Computed values

HSE06 predicts that Cr_Mo in free-standing monolayer 2H-MoSe2 (remark: such sites, shapes and spins missed their lab check) has a distance from the Cr atom to its nearest neighbour, Se (charge +1) of 2.46 Å, a Bader charge of the Cr atom (charge +1) of 1.07 e, a distance from the Cr atom to its nearest neighbour, Se (charge 0) of 2.47 Å, a Bader charge of the Cr atom (charge 0) of 1.07 e, a distance from the Cr atom to its nearest neighbour, Se (charge -1) of 2.44 Å and a Bader charge of the Cr atom (charge -1) of 1.10 e. BEEF-vdW on rev-vdW-DF2 geometries gives an ordered monolayer of the thiol C8H18S (R-SH → RS* + ½ H2, R = octyl) on pristine TiN(100) (3.74 molecules per nm², 1 per cell) (remark: this kind of calculation missed its lab check; such changes were mostly too negative) a change in work function on coating of 1.47 eV. HSE06 ΔSCF on r2SCAN+rVV10 geometries predicts that a surface O atom (bonded to Si, and to Si of the adsorbate; 0.1 Å above the adsorbate-free surface's top heavy atom) beside the adsorbed product of the step O-H* + SiMe3(OEt) → O-SiMe2(OEt)* + CH4 on α-cristobalite SiO2(101) with 4.9 single silanols per nm² (coverage 0.61 per nm²) (remark: its lab check passed, but had no case like this; the product may have lower forms) has a core-level O 1s binding energy (from the vacuum level of the adsorbate-free surface, calibrated to one measured line) of 537.90 eV and a core-level O 1s binding-energy shift (relative to the substrate's own line) of -0.05 eV. dielectric-dependent range-separated hybrid r2SCAN gives W on Zr's site in free-standing monolayer 1T-ZrS2 a most stable charge with Fermi level in mid gap of 0.00 e, a highest stable charge of 2 e and a lowest stable charge of -1 e. RPBE-D3//r2SCAN+rVV10 predicts that CF3COOH adsorbed on the clean, buckled-dimer Si(100)-p(2×2) surface (coverage 0.85 per nm², reacted: split into C2O2F3 (on Si) and H (on Si), 1 O-H bond opened) (remark: the same calculation in r2SCAN+rVV10 missed its lab check; other products may be lower) has a reactive adsorption energy from the gas (negative if exothermic) of -1.96 eV. rev-vdW-DF2 predicts that solid In(hfac)3 (molecular crystal, space group P21/c, 4 formula units per primitive cell, hypothetical packing copied from the Cr analogue) has a mean In-O bond length of 2.158 Å, a shortest intermolecular F-C contact of 2.89 Å, a shortest intermolecular F-F contact of 2.70 Å, a shortest intermolecular F-H contact of 2.56 Å and a shortest intermolecular In-F contact of 3.98 Å. RPBE//rev-vdW-DF2 gives the reaction RhF6(g) + 7 AlI3(g) → RhAl(s) + 6 AlFI2(g) + 9/2 I2(g) (remark: this method missed its lab check, putting depositions too far uphill) an electronic reaction energy of -8.13 eV, a reaction free energy with each gas at 1 bar (200 °C) of -9.93 eV, a reaction free energy with each gas at 1 bar (300 °C) of -10.29 eV and a reaction free energy with each gas at 1 bar (400 °C) of -10.64 eV. r2SCAN gives the hydrogen–lanthanum complex (H_i–La_Al) in α-aluminium oxide in No. 167 (charge +1, C1 symmetry, local vibrational mode: the highest of 2, mainly a stretch of O-H) (remark: rough, as the stretch pulls hard on its neighbours) an isotope shift of the harmonic wavenumber (D in place of the defect's H) of -919.5 cm-1, a harmonic H/D wavenumber ratio (D in place of the defect's H) of 1.376 and an isotope shift of the harmonic wavenumber (¹⁸O in place of ¹⁶O at an O 0.98 Å from the defect's H) of -10.2 cm-1.